Computed values

We ran DFT (r2SCAN) on platinum at the Σ3 (112)[1-10] symmetric tilt grain boundary in fcc rhodium (one solute atom per 0.71 nm²) (remark: this method missed its lab check) and found that its segregation energy from a substitutional site in bulk Rh (negative if bound) (most stable site) is -0.11 eV. When Pd at the Rh/α-Al<sub>2</sub>O<sub>3</sub> coincidence phase boundary, (111) plane of Rh against the Al-terminated (0001) plane of α-Al<sub>2</sub>O<sub>3</sub> (substituting for Rh 3.2 Å from the interface plane, one solute atom per 0.75 nm², matched at 3:1 surface cells, rotated by 30°, Al2O3 strained by -2.2% and -2.2%) is calculated with DFT (r2SCAN) (remark: not checked against measurements; an idealized interface, with no sites tried inside the Al2O3; the cell's two interfaces act on each other across the thin layer; the host has moments that may be an artifact), the segregation energy from a substitutional site in bulk Rh (negative if bound) is 0.07 eV. We ran DFT (r2SCAN) on W at the coincidence interface of Rh(111) with Ta-terminated WC-type TaN(0001) (substituting on the most open Rh site, one solute atom per 1.00 nm², matched at 16:13 surface cells, rotated by 13.9°, TaN strained by 1.5% and 1.5%) (remark: not checked against measurements; an idealized interface, with no sites tried inside the TaN) and found that its segregation energy from a substitutional site in bulk Rh (negative if bound) is 1.12 eV. We ran DFT-PBEsol on Al at the Rh(111)/Ti(0001) coincidence interface (one solute atom per 1.00 nm², matched at 16:13 surface cells, rotated by 13.9°, Ti strained by 1.6% and 1.6%) (remark: not checked against measurements; an idealized interface, with no sites tried inside the Ti) and found that its segregation energy from a substitutional site in bulk Rh (negative if bound) (most stable site) is -0.03 eV. We ran RPBE on Ag at the coincidence interface of Rh(111) with Ti-terminated TiN(111) (one solute atom per 1.00 nm², matched at 16:13 surface cells, rotated by 13.9°, TiN strained by -0.4% and -0.4%) (remark: not checked against measurements; an idealized interface, with no sites tried inside the TiN) and found that its segregation energy from a substitutional site in bulk Rh (negative if bound) (most stable site) is -0.32 eV.